Computed values

| Crystal | Space group | Case | Theory | ΔV/V_0 [%] |
|---|---|---|---|---|
| B₃As₂Sb | I4̄m2 | under 2.5 GPa | DFT-r2SCAN | -1.882 |
| MgHgTe2 | I-42d | at 3 GPa | DFT-r2SCAN | -6.473 |
| 8H-SiC | P63mc | at 2 GPa | DFT-r2SCAN | -0.861 |
| Ba₂AgCuTe₂F₂ | P4̄m2 | under 3 GPa | DFT-r2SCAN | -5.484 |
| AlCl₃ (aluminum chloride) | R3̄ | under 3 GPa | HSE06+D3 | -11.94 |
| Rb₂CdF₂Cl₂ | I4/mmm | under 4.5 GPa | DFT-r2SCAN | -10.42 |
| ordered Sn₀.₂₅Si₀.₇₅ | P4̄m2 | under 2 GPa | DFT-r2SCAN | -2.386 |
| Cs2PbF6 | P-3m1 | at 1.5 GPa | DFT-r2SCAN | -5.149 |